PBEsol + Landauer transport gives the Mg impurity in the coherent twin boundary (Σ3 [1$\bar{1}$0](111) symmetric tilt) of FCC Rh (dopant on Rh site, 5.33 dopant atoms/nm²) (remark: the same calculation in r2SCAN missed its lab check on pure metals' clean boundaries; may not be converged) a ΔRA relative to the clean boundary of 0.371 fΩ m², a specific resistance of 0.449 fΩ m², an average electron reflection coefficient of 49.7 % and a Landauer–Büttiker conductance per unit area of 1.108 ×10¹⁵ S/m².

r2SCAN meta-GGA gives an O atom (bonded to 2 In and 2 Zn; 2.87 Å from the defect) (the higher in shift of 2 such) at an O vacancy holding one H (charge -1; as H on metal; the missing O was bonded to 2 In and 2 Zn; nearest metals Zn at 1.9 Å, In at 2.1 Å, Zn at 2.4 Å, In at 2.5 Å and Zn at 2.9 Å) in amorphous In-Zn-O with In:Zn = 1:2 (remark: not checked against measurements; a learned potential made the glass; it may ionize in a larger cell; metals trap two of the electrons, and in HSE06 such forms are almost never as stable as charge +1; includes a lasting rearrangement of the glass; without the cell's charged background, about 0.2 eV higher per unit of positive charge; with the core hole its sign may differ) an initial-state O 1s core-level binding energy shift relative to the O average in the defect-free film of 0.02 eV and a ΔE$_B$(O 1s, initial state) with respect to the same site in the defect-free cell of 0.07 eV.

r2SCAN+rVV10 gives a surface Ni atom (bonded to 4 Si, and to Zr of the adsorbate; 0.1 Å below the adsorbate-free surface's top heavy atom) beside intact adsorbed Zr(NEtMe)4 on bare NiSi (010) substrate (Pnma axes, b < a, c) (adsorbed at a surface density of 0.44 × 10¹⁴ per cm²) (remark: the thin slab distorts; the surface is metastable, as it has a lower form; partly dissociated, with a bond stretched by over 18%) a Ni-Si bond length (min) of 2.21 angstrom, a max. Ni-Si bond distance of 2.36 angstrom and a Ni–Zr bond length to the adsorbate of 2.99 angstrom.

r2SCAN+rVV10 predicts that unsaturated Si bond on an Si atom bonded to one Ge, one O and one Si near the interface of HfO$_2$/SiO$_2$ on Si$_{0.75}$Ge$_{0.25}$(001) with the in-plane lattice constant of Si (0.6 Å into the Si0.75Ge0.25 from interface 1, the upper (001) face of Si0.75Ge0.25 against SiO2, total charge 0, reaction: Si• + H2O → Si-OH + H) (remark: one path at one site in one model; the released atom ends up bonded, not free; an end point may not be fully relaxed; the path dips below its start; the products have a lower arrangement; not checked against measurements) has an energy of reaction (final minus initial state) of -0.25 eV.

DD-r2SCAN gives the tungsten–lanthanum complex (W$_{Hf}$–La$_{Hf}$) in HZO (HfZrO$_4$) (space group Pc, No. 7) (atomically ordered alloy, global-minimum geometry for each charge state q) (remark: not checked against measurements) a (+/0) charge transition level above the VBM of 3.53 eV, a pressure derivative of the (+1/0) level position above the valence-band maximum of 5 meV/GPa and a rate of change with pressure of E$_C$ − E$_T$ for the (+1/0) level of 9 meV/GPa.

r2SCAN meta-GGA gives wurtzite ZnO:Si with 4.17% cation-site substitution and 4.17% of cation sites vacant for charge compensation (stress-free, single Zn$_{44}$Si$_2$O$_{48}$ special quasirandom structure, collective polarization reversal through the hexagonal-BN-like intermediate) (remark: not checked against measurements) an energy barrier for polarization reversal of 108.2 meV per formula unit, a ΔE between final and initial polarization states, E$_{final}$ − E$_{initial}$, with dopants kept on their original sites of 0.0 meV per formula unit and a spontaneous polarisation along c, taken as half the switched charge of 85.2 μC/cm².

r2SCAN+rVV10 predicts that the band of the Ti-Cl stretch of Cl bonded to Ti (mixed with the Ti-Cl stretch of Cl bonded to Ga and Ti; Zn-O stretch of OH bonded to two Zn; the lower in wavenumber of 2 such; one mode per cell) at the reacting site after the step O-H* + TiCl4 → O-TiCl3* + HCl on OH-terminated amorphous InGaZnO$_4$ (6.9 OH nm⁻²) (1.2 nm² surface cell) (remark: one small patch, and a learned potential made the glass; the product may have lower forms; less sure, as it couples to atoms that were held) has a contribution of the assigned motion to the band of 42 %.

RPBE on rescaled rev-vdW-DF2 geometries gives a layer of N atoms adsorbed on stepped Ir(211) (N areal density 5.5 atoms nm⁻²) (remark: the same calculation in rev-vdW-DF2 missed its lab check on pure metals; metastable, as a structure with two adatoms bonded lies lower) a ⟨E$_{ads}$⟩ per N, reference NH$_3$(g) − 3/2 H$_2$(g), negative if exothermic of 0.90 eV.

rev-vdW-DF2 predicts that substitutional Zr at the Si site 0.4 Å below the Sc-terminated ScSi(010) surface (cell axes ordered c < a < b) (remark: this method missed its lab check on pure metals; not fully relaxed) has a ΔE$_{sub}$ (Zr from Zr(s), Si to Si(s)) of 2.94 eV.

r2SCAN meta-GGA predicts that Sn at the (11-23)[1-100] symmetric tilt grain boundary in hcp Ru (substituting for Ru 0.6 Å from the boundary plane, one solute atom per 0.83 nm²) (remark: this method missed its lab check) has a segregation energy ΔE$_{seg}$ from a bulk Ru substitutional site (negative if bound) of -0.98 eV.

LAK with a full core hole on r2SCAN geometries gives an O atom (neighbours Ga at 1.92 Å (which has 5 O), Ga at 1.94 Å (4 O), In at 2.06 Å (5 O)) in amorphous In-Ga-O with In:Ga = 2:1 (no defects, quench #5, broadening = 1 eV, energy calibrated to expt. ZnO peak) (remark: such values missed their lab check; a learned potential made the glass) an O K-edge absorption onset at a cross section of 0.25 Mb of 531.88 eV, an E$_{centroid}$ (O K-edge XAS, 528–548 eV) of 538.41 eV, a X-ray absorption peak energy E$_p$ (O K edge, 1st of 2 peaks) of 534.1 eV and an absorption peak position E$_{peak}$ at the O K edge (peak 2 of 2) of 537.2 eV.

r2SCAN meta-GGA predicts that bromine in an interstitial position in iridium monosilicide (IrSi) (space group Pnma, No. 62) (energetically most favorable site, Br dislodges Si and takes its place, 6 Ir and 3 Si around Br, host Si moved off regular sites) has a smallest ħω of the three localized Br modes in a rigid host lattice of 20 meV, an energy quantum of the second-highest of the three localised bromine vibrations with the host held fixed of 21 meV and a vibrational quantum hν of Br in a rigid host (stiffest of three modes) of 24 meV.

LAK on r2SCAN geometries gives a Ga atom (with a share of the trapped electrons; neighbours O at 1.87, 1.91 and 1.98 Å; nearest metal In at 2.68 Å; 1.53 Å from the defect) at an O vacancy (charge 0; the missing O was bonded to 2 In, 1 Ga and 1 Zn; nearest metals Ga at 1.5 Å, In at 2.1 Å, In at 2.6 Å, Zn at 2.9 Å and Zn at 3.0 Å) in a-InGaZnO (In:Ga:Zn = 3:2:1) (remark: such values missed their lab check; a learned potential made the glass) a ⁷¹Ga quadrupolar coupling constant C_Q of 22.1 MHz and a η$_Q$ of 0.57.

PBEsol on HSE06 geometries predicts that the manganese–indium complex (Mn$_{Ga}$–In$_{Ga}$) in gallium nitride (GaN) (charge 0, spin 2, about Cs symmetry, nucleus: Ga with 4 N at 1.94 to 1.95 Å, 3.15 Å from the atom with the most spin, mean of 2 alike) (remark: the isotropic part lacks core polarization) has a ⁶⁹Ga isotropic hyperfine coupling of 19.4 MHz and an anisotropic part (A∥ − a$_{iso}$)/2 of the ⁶⁹Ga hyperfine interaction of 0.99 MHz.

HSE06 on r2SCAN geometries predicts that an H atom (of a hydroxyl; nearest O at 0.968 and 2.61 Å; its O has Zn at 1.99 Å (which has 4 O), In at 2.35 Å (6 O), Zn at 2.42 Å (5 O)) at interstitial H (charge -1; as a hydroxyl; nearest metals Zn at 2.4 Å, Zn at 2.7 Å, Zn at 2.7 Å, In at 2.8 Å and In at 2.9 Å) in amorphous In-Zn-O with In:Zn = 1:3 (remark: such values missed their lab check, which had only other elements; a learned potential made the glass; it may ionize in a larger cell; metals trap two of the electrons, and in HSE06 such forms are almost never as stable as charge +1; includes a lasting rearrangement of the glass) has a ²H quadrupole coupling constant C_Q of 0.303 MHz and a η$_Q$ of 0.03.

r2SCAN on r2SCAN+rVV10 geometries gives one N2 molecule in amorphous SnO$_2$ network (at one cell's bottleneck, in a ring of 6 Sn and 6 O atoms, centred 1.28 Å from the nearest atom of the undisturbed glass, closest contact N to O 2.17 Å) (remark: not checked against measurements; a learned potential made the glass; bonds of the glass change; for the intact gas, which may also react with the glass; a lower path may be missing) a permeation barrier (highest point on the lowest-barrier path through the glass, relative to the free gas) of 5.19 eV and a diffusion energy barrier ΔE$_{diff}$ (top of the easiest pathway through the glass, with the lowest-energy site as zero) of 2.84 eV.

r2SCAN meta-GGA gives an O vacancy holding two H (charge 0) in amorphous In-Ga-O with In:Ga = 1:2 (remark: not checked against measurements; a learned potential made the glass; with the core hole its sign may differ; some sites include a lasting rearrangement of the glass) an initial-state O 1s binding energy shift (averaged over O atoms within 4 Å of the defect, relative to the same atoms in the defect-free structure, mean of 8 sites) of -0.06 eV, an initial-state O 1s BE shift (avg. over O within 4 Å of the defect vs. same atoms without it, min. of 8 sites) of -0.21 eV, an initial-state O 1s BE shift (avg. over O within 4 Å of the defect vs. same atoms without it, max. of 8 sites) of 0.04 eV and a 1σ spread over 8 sites of the initial-state O 1s core-level shift, site-averaged over O atoms within 4 Å of the defect, relative to those atoms without the defect of 0.09 eV.

DLPNO-CCSD(T)/CBS//B3LYP-D4 plus ωB97M-V/SMD solvation predicts that the aqueous cleavage of the Si-O bond of Si(CH3)(OH)2-OSiH3 (a cluster model of a low-k organosilicate) by HF (2 further explicit waters, etchant at 1 mol/L, associative path) (remark: this method missed its lab check) has a ΔG‡(25 °C, largest rise from reactants or any earlier minimum) of 79.6 kJ mol⁻¹ and a log₁₀(k$_{TST}$/s⁻¹) per bond (25 °C, [etchant] = 1 M) of -1.2.

binary-encounter-Bethe (BEB) theory on G0W0 levels//ωB97X-D3(BJ) predicts that gaseous Co(EtCp)F (name: (ethylcyclopentadienyl)fluorocobalt) (remark: not checked against measurements) has a peak total electron-impact ionisation cross-section of 21.2 Å² and a position of the maximum in the electron ionisation cross-section of 86 eV.

r2SCAN+rVV10 predicts that the reaction GeCl2(g) + H* → GeHCl2* (insertion in a surface bond) at a surface Sn atom next to Ge on H/Ge(001)-(2×1) (2.56 nm² supercell) has a d_Ge-Sn (new bond, final state) of 2.62 angstrom and a d_Ge-H (new bond, final state) of 1.53 angstrom.

r2SCAN ΔSCF on r2SCAN+rVV10 geometries gives an N atom (in C8H25N4Zr; bonded to H, 2 C and Zr) of reacted Zr(NMe2)4 (turned into C8H25N4Zr (with H from the slab, on O)) on amorphous Al2O3 with 7.2 OH per nm² (coverage 0.45 per nm²) (remark: not checked against measurements; one small patch, and a learned potential made the glass; the surface is metastable, as it has a lower form; other products may be lower) a ΔE$_b$(N 1s) vs. gas-phase Zr[N(CH3)2]4 (N bonded to 2 C and Zr) of 1.58 eV, a ΔE$_B$(N 1s), initial-state part (vs. N bound to 2 C and Zr in gas-phase Zr(NMe2)4) of 1.59 eV and a final-state (screening) part of the N 1s shift relative to N bonded to 2 C and Zr in gaseous Zr(NMe2)4 of -0.01 eV.

rev-vdW-DF2//r2SCAN+rVV10 gives the etch reaction MgO(s) + 2 HCl(g) + 2 THF(g) → MgCl2(THF)2(g) + H2O(g) of bulk MgO (space group Fm-3m) (remark: only r2SCAN+rVV10 has a lab check's verdict) an overall reaction energy per atom removed of -0.95 eV.

r2SCAN-D4/SMD//B3LYP-D4 gives OH⁻-induced Si-O bond cleavage of the Si(CH$_2$CH$_2$CF$_3$)(OH)$_2$-OSiH$_3$ cluster (low-k film or silane monolayer model) in aqueous solution (plus 3 explicit H2O, etchant conc. 1 M, proceeding associatively) (remark: this method missed its lab check) a ΔG‡(25 °C, largest rise from reactants or any earlier minimum) of 54.3 kJ mol⁻¹ and a log₁₀(k$_{TST}$/s⁻¹) per bond (25 °C, [etchant] = 1 M) of 3.3.

HSE06 on r2SCAN geometries predicts that an O atom (bonded to 1 In and 2 Ga; 2.76 Å from the defect) at an O vacancy (charge 0; the missing O was bonded to 3 Ga; nearest metals Ga at 1.6 Å, Ga at 2.5 Å, Zn at 2.6 Å, Ga at 2.6 Å and Ga at 3.3 Å) in amorphous In-Ga-Zn oxide (In:Ga:Zn = 1:3:2) (remark: such values missed their lab check; a learned potential made the glass) has a ¹⁷O NMR quadrupolar coupling parameter C_Q of 4.82 MHz.